DFT results

formula  symmetry  functional  volume [Å³/atom]
Y<sub>4</sub>SiTe<sub>3</sub>  P2/c  r2SCAN  28.6